Simulation summary

Compound	Symmetry	System	Theory	Remark	Substitution energy E_sub [eV]
La4GeTe3	Cmmm	substitutional aluminum impurity at the germanium site, 1-in-4 replacement	PET-OMAD-S (machine-learned potential)	-	1.4
Mg4IrRh3	R-3m	substitutional aluminum impurity at the magnesium site (next to 3 Ir and 5 Rh), 1-in-16 replacement	LDA	doubtful: it includes the strain energy of another functional's geometry	-1.8
Y3RhPd2Sn3	P31m	substitutional cadmium impurity at the tin site, 1-in-9 replacement	GGA-PBEsol	-	1.0
Ca2Au9Sn	C2/m	Pd substituting for Au (6-fold site), 1 in 27	r²SCAN	-	-0.3